crystal; symmetry; functional; density of states within about 0.4 eV of the Fermi level [states/eV per atom]
Ti6TaSiC4; P-6m2; vdW-DF2; 0.513